Computed values

Within CCSD(T)//ωB97X-D3(BJ), dissociative attachment of a free electron to an isolated SeCl molecule producing Se and Cl⁻ (remark: not checked against measurements) is found to have a thermochemical threshold energy at 0 K of -0.92 eV.
the gas-phase dissociative ionization e⁻ + ZnMe(OAc) → Zn(OAc)⁺ + CH3 + 2 e⁻ was studied in r2SCAN-D4//ωB97X-D3(BJ) (remark: not checked against measurements), where its thermochemical threshold energy at 0 K equals 11.01 eV.
the gas-phase dissociative electron attachment e⁻ + Mo(NtBu)2H2 → Mo(NtBu)2H⁻ + H was studied in r2SCAN-D4//ωB97X-D3(BJ) (remark: not checked against measurements; a ground state's spin is unsure), where its thermochemical threshold energy at 0 K equals 1.82 eV.
the gas-phase electron–SnOCl collision process yielding the SnCl⁺ fragment ion, a neutral O atom and 2 free electrons was studied in r2SCAN-D4//ωB97X-D3(BJ) (remark: not checked against measurements), where its thermochemical threshold energy at 0 K equals 10.81 eV.
the gas-phase ion-pair formation e⁻ + ZnMe(nPr) → ZnMe⁻ + nPr⁺ (rearranged) + e⁻ was studied in B2GP-PLYP-D3(BJ)//ωB97X-D3(BJ) (remark: not checked against measurements), where its thermochemical threshold energy at 0 K equals 9.28 eV.
Within PBE0-D3(BJ)//ωB97X-D3(BJ), the gas-phase dissociative ionization e⁻ + TeHMe → TeMe⁺ + H + 2 e⁻ (remark: not checked against measurements) is found to have a thermochemical threshold energy at 0 K of 10.95 eV.
Within CCSD(T)//ωB97X-D3(BJ), the electron-induced dipolar dissociation of gaseous MoCl2Br3 into Br⁻ and MoCl2Br2⁺ (remark: not checked against measurements; some of this molecule's thresholds have a large triples correction) is found to have a thermochemical threshold energy at 0 K of 6.56 eV.
Within ωB97M-V//ωB97X-D3(BJ), dissociative electron attachment to gas-phase ReCl2 yielding ReCl⁻ + Cl (remark: not checked against measurements) is found to have a thermochemical threshold energy at 0 K of 2.70 eV.
the gas-phase dissociative electron attachment e⁻ + Al(nPr)Cl2 → Al(nPr)Cl + Cl⁻ was studied in ωB97M-V//ωB97X-D3(BJ) (remark: not checked against measurements), where its thermochemical threshold energy at 0 K equals 1.57 eV.
Within B2GP-PLYP-D3(BJ)//ωB97X-D3(BJ), the gas-phase dissociative ionization e⁻ + CuCl(SMe2) → Cu(SMe2)⁺ + Cl + 2 e⁻ (remark: not checked against measurements) is found to have a thermochemical threshold energy at 0 K of 10.59 eV.
Within B2GP-PLYP-D3(BJ)//ωB97X-D3(BJ), the gas-phase ion-pair formation e⁻ + PCl2(SMe) → PCl2⁺ + SMe⁻ + e⁻ (remark: not checked against measurements) is found to have a thermochemical threshold energy at 0 K of 9.49 eV.
the gas-phase dissociative electron attachment e⁻ + AlH(NMe2)2 → AlH(NMe2) + NMe2⁻ was studied in B2GP-PLYP-D3(BJ)//ωB97X-D3(BJ) (remark: not checked against measurements), where its thermochemical threshold energy at 0 K equals 3.44 eV.
Within B2GP-PLYP-D3(BJ)//ωB97X-D3(BJ), the gas-phase DEA reaction ZrF2(OH)2 + e⁻ → ZrF(OH)2 + F⁻ (remark: not checked against measurements) is found to have a thermochemical threshold energy at 0 K of 3.34 eV.
Within ωB97M-V//ωB97X-D3(BJ), the gas-phase dissociative electron attachment e⁻ + Si(GeH3)(OMe)3 → Si(OMe)3⁻ + GeH3 (remark: not checked against measurements) is found to have a thermochemical threshold energy at 0 K of 1.80 eV.
the gas-phase dissociative electron attachment e⁻ + Ru(EtCp)(CO)2 → Ru(CO)2⁻ + EtCp was studied in r2SCAN-D4//ωB97X-D3(BJ) (remark: not checked against measurements), where its thermochemical threshold energy at 0 K equals 2.53 eV.
Within r2SCAN-D4//ωB97X-D3(BJ), the gas-phase dissociative ionization e⁻ + CH2NHMe → NHMe + CH2⁺ + 2 e⁻ (parent molecule: methylaminomethyl radical) (remark: not checked against measurements) is found to have a thermochemical threshold energy at 0 K of 14.59 eV.